Simulation summary

Compound	Symmetry	Case	Method	Remark	Energy of formation [eV per atom]
ScGa2P2As	No. 187	-	PBE+D3(BJ)	-	-0.19
double perovskite Ba2NiMoO6	-	-	PBE	doubtful: it includes the strain energy of another functional's geometry	-2.28
Y2CdSe4	No. 156	P3m1 order with 75% unlike pairs	MACE-MPA-0+D3(BJ) (machine-learned potential)	-	-1.19
ordered HgSnS1.5Te0.5	No. 47	-	BLYP	doubtful: it includes the strain energy of another functional's geometry	-0.36
In2GaAlO6	Cm	-	MACE-MPA-0+D3(BJ) (machine-learned potential)	-	-2.10
InGa5NAs5	No. 156	-	PET-OMAD-S (machine-learned potential)	-	-0.13
ordered W0.5Mo0.5Si2	No. 12	-	LDA	-	-0.50
ordered InAl0.5Ga0.5Se3	No. 8	-	MACE-MPA-0+D3(BJ) (machine-learned potential)	-	-0.59
ordered Ge0.875Si0.125	No. 156	-	PET-OMAD-S (machine-learned potential)	-	0.01
In2GeSiO7	Cm	-	PBEsol	-	-1.97
Ag3Cu3Al2	No. 25	-	RPBE	doubtful: it includes the strain energy of another functional's geometry	0.02
TaWMoS6	No. 156	-	vdW-DF-cx	doubtful: it includes the strain energy of another functional's geometry	-1.24